Simulation summary

OH-terminated Cu2O(100) (5.6 bridging groups per nm², a model for native Cu oxide) relative to OH-terminated amorphous SiO2 (4.1 groups per nm²), initial uptake of bis(2,4-dimethylpentadienyl)ruthenium with no inhibitor, 10 Pa precursor partial pressure by transition-state theory on HSE06-D3(BJ)//r2SCAN+rVV10 (no better than guessing on published processes) (remark: r2SCAN+rVV10 missed its lab check on sticking probabilities; first steps on ideal surfaces, not a film's selectivity; one patch of a glass that a learned potential made; the limits are for a further step that takes 1 s or no time; the slab has a lower form; this approach missed its lab check on selectivity; uptake on SiO2 is rough; uptake on oxidised Cu may be too low) -> lower limit of log10 of the uptake rate on oxidised Cu over that on SiO2 at 150 °C -7.4, upper limit of the base-10 logarithm of the uptake rate on oxidised copper relative to SiO2 at 150 °C 1.7